DFT results

[rev-vdW-DF2] SOCl2 on clean Ru(0001), coverage 0.99 per nm², reacted: split into SO (on Ru) and 2 × Cl (on Ru), 2 S-Cl bonds opened: shortest bond from adsorbate S to surface Ru = 2.33 Å
[vdW-DF2] MeSH adsorbed on bare RuAl(110), non-dissociative adsorption, θ = 1.00 nm⁻² (remark: at best metastable, as a reacted form is lower in r2SCAN+rVV10): shortest bond from adsorbate S to surface Ru = 2.46 Å